Computed values

1. hexagonal TaMo₂C in No. 194, (11-20) facet, 7.5 Å film: optB88-vdW work function 3.98 eV
2. ZrVSb in I4/mmm, (100) surface, 8.0 Å film: r²SCAN+D3(BJ)-ATM work function 4.20 eV
3. V3PdCu in I4mm, (110) surface, 6.4 Å film: r2SCAN work function 4.67 eV
4. hexagonal Ti₄InBiN₂ in No. 187, (11-20) facet, 6.4 Å film: r²SCAN+SOC work function 3.68 eV